Simulation summary

HMnNiO3 (space group Cmc21), Al substituting for Mn, 1 in 4 | r2SCAN+rVV10 | substitutional energy: -2.6 eV
ZrYP$_2$(10-10) surface (space group R-3m), 11.0 Å slab | DFT-r2SCAN | surface formation energy: 2.0 J/m^2
SnGe$_3$Si (space group Imm2) | DFT-HSE06 | N(E) within ~0.4 eV of E$_F$: 0.013 states/eV per atom
NbTi$_2$Si$_2$ (space group P4/mbm) | DFT-HSE06 | N(E) within ~0.4 eV of E$_F$: 0.372 states/eV per atom
Ag$_3$Au$_2$(001) surface (space group C2/m), 13.6 Å slab | r2SCAN+SOC | N(E) within ~0.2 eV of E$_F$: 0.259 states/eV per atom
Al$_2$NiRh (space group P4/mmm) | DFT-PBEsol | N(E) within ~0.4 eV of E$_F$: 0.490 states/eV per atom
PtAg3 (space group I4/mmm), (100) surface, 8.1 Å film | DFT (LDA) | N(E) within ~0.2 eV of E$_F$: 0.316 states/eV per atom
TaNb$_5$Ge$_4$ (space group P4/m) | DFT-r2SCAN (remark: doubtful: the average over energy may be far from the value at the Fermi level itself, and can even change the other way) | N(E) within ~0.4 eV of E$_F$: 0.523 states/eV per atom
Ga$_8$P$_3$As$_5$ (space group P2), neutral Ga-on-As antisite (GaAs) (site 2 of 3), 32-atom simulation cell | r2SCAN+D3(BJ) (remark: doubtful: the moment doesn't fit the electron count, so bands are partly filled on this k-mesh) | calculated largest gap near E$_F$: 0.873 eV | calculated highest occupied to lowest unoccupied eigenvalue gap: 0.000 eV
Cu$_2$CdSnSe$_4$ (copper cadmium tin selenide) (space group Fmm2) | DFT-PBEsol | cell length a: 8.222 angstrom | lattice constant b: 8.228 angstrom | lattice constant c: 11.39 angstrom | density: 5.809 g/cc | average nearest-neighbor distance: 2.451 angstrom | mean nearest-neighbour (NN) distance of copper for a coordination number of 4: 2.396 angstrom [experiment: Cu2CdSnSe4 (stannite, I-42m): density 5.778 g/cm³ (300 K, X-ray)]
Sn$_2$Ni$_2$Sr$_2$N(010) surface (space group C2/m), 4.2 Å slab | DFT-HSE06 (remark: doubtful: it includes the strain energy of another functional's geometry) | surface formation energy: 0.9 J/m^2
Ge3S2Se (space group P21/m) | rVV10 | calculated largest gap near E$_F$: 0.622 eV | calculated highest occupied to lowest unoccupied eigenvalue gap: 0.622 eV
CuZr$_4$Sc(101) surface (space group P4/mmm), 12.3 Å slab | vdW-DF3-opt1 | N(E) within ~0.2 eV of E$_F$: 1.248 states/eV per atom
Al$_2$AsSb (space group R-3m) | BEEF-vdW (remark: doubtful: it includes the strain energy of another functional's geometry) | heat of formation: 0.0 eV per atom
SnPbSSe (space group P2/m), Bi-on-Pb substitution (BiPb) (next to 4 S and 2 Se), site fraction 1/8 | DFT-r2SCAN (remark: doubtful: the cells may differ in a second way, such as a distortion that only some of them made, so their differences needn't come from the stated change) | cell length a: 7.363 angstrom | lattice constant b: 4.277 angstrom | lattice constant c: 7.395 angstrom | mean distance between the dopant and its 6 nearest neighbours: 2.923 angstrom | per-atom volume change ΔV/V$_0$: 1.416 %
Pd$_{25}$Ta$_9$Si$_2$ (space group C2), distant dopant pair | r2SCAN+SOC | N(E) within ~0.4 eV of E$_F$: 0.484 states/eV per atom